{"formula": "Fe5AlB2", "sg": "I4/mcm, tetragonal", "xc": "r2SCAN with spin-orbit coupling, self-consistent", "self-consistent r2SCAN magnetocrystalline anisotropy constant K [MJ/m³]": -0.84, "self-consistent r2SCAN magnetic anisotropy energy per magnetic atom [meV]": -0.086}
{"formula": "Fe4Os", "sg": "Fmmm, orthorhombic", "xc": "r2SCAN with spin-orbit coupling, self-consistent", "self-consistent r2SCAN magnetocrystalline anisotropy constant K [MJ/m³]": 3.45, "self-consistent r2SCAN magnetic anisotropy energy per magnetic atom [meV]": 0.337}
{"formula": "MgMnCo3Ge", "sg": "P63mc", "xc": "r2SCAN with spin-orbit coupling, self-consistent", "self-consistent r2SCAN magnetocrystalline anisotropy constant K [MJ/m³]": 1.35, "self-consistent r2SCAN magnetic anisotropy energy per magnetic atom [meV]": 0.165}
{"formula": "FeCoPt2", "sg": "P4/mmm, tetragonal", "xc": "r2SCAN with spin-orbit coupling, self-consistent", "self-consistent r2SCAN magnetocrystalline anisotropy constant K [MJ/m³]": 7.71, "self-consistent r2SCAN magnetic anisotropy energy per magnetic atom [meV]": 1.312}
{"formula": "Mn2BiAs", "sg": "Pnma, orthorhombic", "xc": "r2SCAN with spin-orbit coupling, self-consistent", "self-consistent r2SCAN magnetocrystalline anisotropy constant K [MJ/m³]": 2.38, "self-consistent r2SCAN magnetic anisotropy energy per magnetic atom [meV]": 0.620}
{"formula": "MnV5Te6", "sg": "P-31m, trigonal", "xc": "r2SCAN with spin-orbit coupling, self-consistent", "self-consistent r2SCAN magnetocrystalline anisotropy constant K [MJ/m³]": -0.75, "self-consistent r2SCAN magnetic anisotropy energy per magnetic atom [meV]": -0.216}
{"formula": "Mn7Ir5", "sg": "Pmmm, orthorhombic", "xc": "r2SCAN with spin-orbit coupling, self-consistent", "self-consistent r2SCAN magnetocrystalline anisotropy constant K [MJ/m³]": 0.46, "self-consistent r2SCAN magnetic anisotropy energy per magnetic atom [meV]": 0.067}
{"formula": "LaMn2PN", "sg": "Cmcm, orthorhombic", "xc": "r2SCAN with spin-orbit coupling, self-consistent", "self-consistent r2SCAN magnetocrystalline anisotropy constant K [MJ/m³]": 0.32, "self-consistent r2SCAN magnetic anisotropy energy per magnetic atom [meV]": 0.078}
{"formula": "FeIrGa", "sg": "C2/m, monoclinic", "xc": "r2SCAN with spin-orbit coupling, self-consistent", "self-consistent r2SCAN magnetocrystalline anisotropy constant K [MJ/m³]": 4.93, "self-consistent r2SCAN magnetic anisotropy energy per magnetic atom [meV]": 1.232}
{"formula": "Mn2GaPo", "sg": "I4/mmm, tetragonal", "xc": "r2SCAN with spin-orbit coupling, self-consistent", "self-consistent r2SCAN magnetocrystalline anisotropy constant K [MJ/m³]": -6.33, "self-consistent r2SCAN magnetic anisotropy energy per magnetic atom [meV]": -1.742}
{"formula": "Mn4Tl3As4", "sg": "I4/mmm, tetragonal", "xc": "r2SCAN with spin-orbit coupling, self-consistent", "self-consistent r2SCAN magnetocrystalline anisotropy constant K [MJ/m³]": 0.58, "self-consistent r2SCAN magnetic anisotropy energy per magnetic atom [meV]": 0.233}
{"formula": "Y4Co19Ir", "sg": "Immm, orthorhombic", "xc": "r2SCAN with spin-orbit coupling, self-consistent", "self-consistent r2SCAN magnetocrystalline anisotropy constant K [MJ/m³]": 2.44, "self-consistent r2SCAN magnetic anisotropy energy per magnetic atom [meV]": 0.270}